formula, method, activation barrier relative to the adsorbed reactant [eV]
reaction cyclo[CH(SiCl)CHCHCHCH]* → cyclo[CH(Si)CHCHCHCH]* + Cl* on Si-terminated TiSi(210) (axes b < c < a), RPBE//rev-vdW-DF2, 0.17